Q: What does DFT-r2SCAN give for an O atom (bonded to 2 Ga and 1 Zn; 2.73 Å from the defect) at interstitial H (charge +1; as a hydroxyl; nearest metals Zn at 2.3 Å, Ga at 2.4 Å, Zn at 2.8 Å, Ga at 3.0 Å and Ga at 3.1 Å) in a-GaZnO (Ga:Zn = 2:1) (remark: such values missed their lab check; a learned potential made the glass)?
A: The quadrupole coupling C_Q of ¹⁷O is 5.95 MHz and the field-gradient asymmetry η is 0.58.

Q: What does DFT-r2SCAN give for an O atom (bonded to 3 Ga; 2.94 Å from the defect) at an O vacancy with one H 2.4 Å away (charge -1; as H on metal; the missing O was bonded to 3 Ga; the metals nearest to the vacant site are Ga at 1.4 Å, Zn at 2.0 Å, Ga at 2.3 Å, Zn at 3.0 Å and Ga at 3.2 Å) in non-crystalline In–Ga–Zn oxide with [In]:[Ga]:[Zn] = 1:2:1 (remark: such values missed their lab check; a learned potential made the glass; metals trap two of the electrons, and in HSE06 such forms are almost never as stable as charge +1)?
A: The quadrupole coupling C_Q of ¹⁷O is 5.49 MHz and the field-gradient asymmetry η is 0.55.

Q: What does HSE06 on r²SCAN geometries give for an O atom (bonded to 1 In, 2 Ga and 1 Zn; 2.99 Å from the defect) at an O vacancy with one H 2.9 Å away (charge -1; as H on metal; the missing O was bonded to 3 In; the metals nearest to the vacant site are In at 1.9 Å, In at 1.9 Å, In at 2.0 Å, Zn at 2.9 Å and Ga at 3.5 Å) in amorphous InGaZnO4 (cooled at 3 K/ps) (remark: such values missed their lab check; a learned potential made the glass; metals trap two of the electrons, and in HSE06 such forms are almost never as stable as charge +1; includes a lasting rearrangement of the glass)?
A: The quadrupole coupling C_Q of ¹⁷O is -2.34 MHz.

Task: estimate the HSE06 on r²SCAN geometries result for an O atom (bonded to 1 In and 2 Ga at 1.88 to 2.11 Å) in amorphous In-Ga oxide (In:Ga = 2:1) (defect-free, quenched sample 6) (remark: such values missed their lab check; a learned potential made the glass).
Answer: quadrupole coupling C_Q of ¹⁷O 5.53 MHz

Q: What does DFT-r2SCAN give for an O atom (bonded to 1 Ga and 2 Zn; 3.25 Å from the defect) at an O vacancy (charge +2; the missing O was bonded to 3 Ga; nearest metals Ga at 1.8 Å, Ga at 1.8 Å, Ga at 2.3 Å, Zn at 3.3 Å and Zn at 3.4 Å) in amorphous Ga-Zn oxide (Ga:Zn = 1:1) (remark: such values missed their lab check; a learned potential made the glass; includes a lasting rearrangement of the glass)?
A: The quadrupole coupling C_Q of ¹⁷O is 5.41 MHz and the field-gradient asymmetry η is 0.31.

Q: What does HSE06 on r²SCAN geometries give for an O atom (bonded to 2 In and 1 Ga; 3.52 Å from the defect) at an O vacancy with one H 4.3 Å away (charge +1; as H on metal; the missing O was bonded to 1 In and 2 Ga; the metals nearest to the vacant site are Ga at 1.9 Å, In at 2.0 Å, Ga at 2.3 Å, In at 2.9 Å and Ga at 3.5 Å) in a-InGaO (In:Ga = 1:2) (remark: such values missed their lab check; a learned potential made the glass)?
A: The quadrupole coupling C_Q of ¹⁷O is 6.46 MHz.

Q: What does LAK on r²SCAN geometries give for an O atom (bonded to 2 Ga and 1 Zn; to 1 In, 2 Ga and 1 Zn without the defect; 3.51 Å from the defect) at interstitial H (charge -1; as a hydroxyl; nearest metals Ga at 2.5 Å, Zn at 2.5 Å, Ga at 2.5 Å, Ga at 2.5 Å and Ga at 2.7 Å) in non-crystalline In–Ga–Zn oxide with [In]:[Ga]:[Zn] = 1:4:1 (remark: such values missed their lab check; a learned potential made the glass; metals trap two of the electrons, and in HSE06 such forms are almost never as stable as charge +1; includes a lasting rearrangement of the glass)?
A: The quadrupole coupling C_Q of ¹⁷O is 4.36 MHz.

Task: estimate the LAK on r²SCAN geometries result for an O atom (bonded to 2 Ga and 1 Zn; 3.61 Å from the defect) (the higher in coupling of 2 such) at an O vacancy (charge +2; the missing O was bonded to 4 Zn; nearest metals Zn at 2.2 Å, Zn at 2.6 Å, Zn at 2.8 Å, Ga at 3.1 Å and Zn at 3.3 Å) in a-GaZnO (Ga:Zn = 1:2) (remark: such values missed their lab check; a learned potential made the glass; includes a lasting rearrangement of the glass).
Answer: quadrupole coupling C_Q of ¹⁷O 5.31 MHz

Q: What does HSE06 on r²SCAN geometries give for an O atom (bonded to 4 Zn; 3.06 Å from the defect) at interstitial H (charge -1; as a hydroxyl; nearest metals Zn at 2.4 Å, Zn at 2.5 Å, Zn at 2.5 Å, Zn at 2.6 Å and Ga at 2.8 Å) in amorphous Ga-Zn oxide (Ga:Zn = 1:5) (remark: such values missed their lab check; a learned potential made the glass; metals trap two of the electrons, and in HSE06 such forms are almost never as stable as charge +1; includes a lasting rearrangement of the glass)?
A: The quadrupole coupling C_Q of ¹⁷O is -0.78 MHz.

Q: What does DFT-r2SCAN give for an O atom (bonded to 2 In and 2 Ga at 1.88 to 2.38 Å) in a-InGaO (In:Ga = 3:1) (defect-free, quenched sample 7) (remark: such values missed their lab check; a learned potential made the glass)?
A: The quadrupole coupling C_Q of ¹⁷O is 1.76 MHz and the field-gradient asymmetry η is 0.58.

Q: What does LAK on r²SCAN geometries give for an O atom (bonded to 2 In and 2 Zn; 2.61 Å from the defect) at an O vacancy with one H 2.1 Å away (charge -1; as H on metal; the missing O was bonded to 2 Ga and 1 Zn; the metals nearest to the vacant site are Ga at 1.6 Å, Zn at 1.9 Å, Ga at 1.9 Å, Ga at 2.7 Å and Zn at 3.4 Å) in non-crystalline In–Ga–Zn oxide with [In]:[Ga]:[Zn] = 2:1:1 (remark: such values missed their lab check; a learned potential made the glass; it may ionize in a larger cell; metals trap two of the electrons, and in HSE06 such forms are almost never as stable as charge +1)?
A: The quadrupole coupling C_Q of ¹⁷O is 1.70 MHz.

Q: What does LAK on r²SCAN geometries give for an O atom (bonded to 3 In; 3.58 Å from the defect) at an O vacancy (charge +2; the missing O was bonded to 4 In; nearest metals In at 2.2 Å, In at 2.4 Å, In at 2.5 Å, In at 2.7 Å and In at 3.6 Å) in amorphous In-Ga-Zn oxide (In:Ga:Zn = 4:1:1) (remark: such values missed their lab check; a learned potential made the glass)?
A: The quadrupole coupling C_Q of ¹⁷O is 3.69 MHz.